Simulation summary

Y3Cu9Al2 (space group Immm), (123) surface by r²SCAN => work function 3.79 eV
Ni2GdB2 (space group I4/mmm), (103) facet by r²SCAN => work function 3.39 eV
SnZnGd (space group P6_3/mmc), (10-14) facet by r²SCAN => work function 4.07 eV
Fe3Yb2O7 (space group P6_3/mmc), (0001) facet by r²SCAN => work function 3.97 eV
Ni12Fe3Li (space group Im-3m), (111) facet by r²SCAN => work function 4.79 eV
RuLa2 (space group Pnma), (011) facet by r²SCAN => work function 2.46 eV
CoTa2B2 (space group Immm), (112) facet by r²SCAN => work function 4.57 eV
Au2CuLa2 (space group C2/m), (11-3) facet by r²SCAN => work function 3.08 eV
MnPd6Zn5 (space group Cmmm), (131) surface by r²SCAN => work function 4.23 eV
Pt2MgSi2 (space group P2_1/m), (10-1) facet by r²SCAN => work function 4.23 eV
In4Cr (space group Im-3m), (110) facet by r²SCAN => work function 3.84 eV
Ni16Mn6P7 (space group Fm-3m), (100) facet by r²SCAN => work function 5.07 eV
Ga4Cr (space group Pnnm), (210) facet by r²SCAN => work function 4.27 eV
Ni2Fe5 (space group R-3m), (10-17) facet by r²SCAN => work function 4.75 eV
Sn5S6 (space group C2/m), (001) surface by r²SCAN+rVV10 => work function 4.38 eV
WIr2 (space group Pnma), (100) surface by r²SCAN => work function 5.00 eV
h-RuHfP, (20-21) facet by r²SCAN => work function 4.01 eV
Rh3Co2La2B4 (space group Fmmm), (133) facet by r²SCAN => work function 3.55 eV
Ni9Mg2La (space group R-3m), (11-26) facet by r²SCAN => work function 3.82 eV
Zn4Ni4Sr3 (space group Immm), (110) facet, non-spin-polarized by r²SCAN => work function 2.64 eV
CdAu2Th (space group Fm-3m), (331) facet by r²SCAN => work function 3.78 eV
Mn8Ge (space group I4/mmm), (301) facet by r²SCAN => work function 4.40 eV
Co6Mn5Ge (space group P-3m1), (11-20) facet by r²SCAN => work function 4.39 eV
Ni7AlAs2 (space group I4/mmm), (118) surface, no spin by r²SCAN => work function 4.95 eV
AlFe5Si4 (space group P4/mmm), (105) facet, non-spin-polarized by r²SCAN => work function 4.89 eV
Mn2ScBC (space group Cmcm), (100) facet by r²SCAN => work function 3.81 eV
Pt2Rh4Ce2B (space group I4/mmm), (100) facet by r²SCAN => work function 3.70 eV
Mg4BaSi3 (space group P4/mmm), (112) facet by r²SCAN => work function 3.61 eV
NbTe3 (space group Cmcm), (010) surface by r²SCAN+rVV10 => work function 5.01 eV
Pr12Ni6Tl (space group Im-3), (411) surface, no spin by r²SCAN => work function 2.79 eV
Ga4Ir2Mn (space group R-3m), (01-18) facet by r²SCAN => work function 4.65 eV
InCoGe (space group Pnma), (101) facet by r²SCAN => work function 4.17 eV